Computed values

| Crystal | Space group | Method | Unscreened plasma energy of free electrons [eV] | Least unscreened plasma energy over polarisations [eV] | Lowest plasmon [eV] | Plasmonic quality −ε1/ε2 at 633 nm | Sunlight absorbed by an opaque piece [%] | Daylight through a 10 nm film [%] |
|---|---|---|---|---|---|---|---|---|
| tetragonal Mg₄Y₃Ca | P4/mmm | r2SCAN meta-GGA | 3.29 | 3.12 | 11.02 | 0.22 | 43 | 34 |